First-principles data

Al₂AsSb (P1, no. 1), S_As center (site 3 of 3), 1/6 substitution by PET-OMat-S (machine-learned potential) → substitutional energy 0.1 eV
ZrHf (P6̄m2, no. 187), Sc_Zr center, 1/18 substitution by r2SCAN (remark: doubtful: it includes the strain energy of another functional's geometry) → substitutional energy -0.1 eV
GeSnO₄ (Cmmm, no. 65), Cl_O center (next to 2 Ge and 1 Sn), 1/16 substitution by SevenNet-l3i5 (machine-learned potential) → substitutional energy 2.8 eV
Ga₂InAs₃ (P3m1, no. 156), C_As center (site 5 of 6), 1/18 substitution by PBE+D3(BJ) (remark: doubtful: it includes the strain energy of another functional's geometry) → substitutional energy 2.3 eV
Si (P-1), C substituting for Si (site 4 of 4), 1 in 32 by PBEsol → substitutional energy 1.1 eV
Al₂O₃ (R3̄, no. 148), In_Al center (site 1 of 3), 1/16 substitution by PET-OMat-S (machine-learned potential) → substitutional energy 4.8 eV
half-Heusler TiPtGe (F-43m), In substituting for Ge, 1 in 8 by MACE-MPA-0 (machine-learned potential) → substitutional energy 0.8 eV
Cd3SSeTe (P3m1), I substituting for Te, 1 in 4 by LDA (remark: doubtful: it includes the strain energy of another functional's geometry) → substitutional energy 0.0 eV
SbPO₄ (P2₁/m, no. 11), Ge_P center, 1/4 substitution by PBE+D3(BJ) (remark: doubtful) → substitutional energy 4.1 eV
C (Ia-3), B substituting for C, 1 in 32 by SevenNet-0 (machine-learned potential) → substitutional energy 1.6 eV
K₂As₂SnS₆ (P3̄, no. 147), Mg_As center, 1/6 substitution by PW91 (remark: doubtful: it includes the strain energy of another functional's geometry) → substitutional energy -0.5 eV
PbGeSi₁₄ (P4̄2m, no. 111), Ga_Si center (site 5 of 5), 1/28 substitution by PBE → substitutional energy 0.3 eV
SnSi3 (P-3m1), P substituting for Si (next to 4 Si), 1 in 24 by WC (remark: doubtful: it includes the strain energy of another functional's geometry) → substitutional energy 0.2 eV
TlPF₆ (R3̄m, no. 166), Cd_Tl center, ε_biaxial = -1%, strain plane (0001) in the ordered-cell basis, doping level 1/4 by LDA (remark: doubtful: it includes the strain energy of another functional's geometry) → substitutional energy 2.3 eV
Co₃IrSi₄ (R3, no. 146), Au_Ir center, 1/4 substitution by r2SCAN → substitutional energy 3.0 eV
Nb₃TaC₄ (P6̄m2, no. 187), Sb_Nb center (site 2 of 2), 1/12 substitution by PBE (remark: doubtful: it includes the strain energy of another functional's geometry) → substitutional energy 5.7 eV
alpha-Si3N4 (P31c), Bi substituting for Si (site 2 of 2), 1 in 12 by PBE (remark: doubtful: it includes the strain energy of another functional's geometry) → substitutional energy 7.5 eV
CsICl₂ (R3̄m, no. 166), S_I center, 1/8 substitution by PBE+D3(BJ) (remark: doubtful: it includes the strain energy of another functional's geometry) → substitutional energy 1.9 eV
PtAs2 (Pa-3), Pd substituting for Pt, 1 in 8 by PBEsol → substitutional energy 0.5 eV
Cd3Mg3SSe5 (P3m1), P substituting for Se (site 2 of 5), 1 in 20 by PBE → substitutional energy 2.0 eV
Sn₂SiGe₃ (P3m1, no. 156), Ga_Sn center (next to 3 Ge and 1 Si), 1/8 substitution by LDA → substitutional energy -0.1 eV
LiB₄Ge (Pmmm, no. 47), In_Li center, 1/4 substitution by PBE+D3 (remark: doubtful: it includes the strain energy of another functional's geometry) → substitutional energy 1.5 eV
GeSi6 (Cm), As substituting for Ge (site 2 of 2), 1 in 6 by r2SCAN → substitutional energy 0.6 eV
CrLiPBr (P3m1, no. 156), Se_Br center, 1/9 substitution by PBE (remark: doubtful: it includes the strain energy of another functional's geometry) → substitutional energy 0.6 eV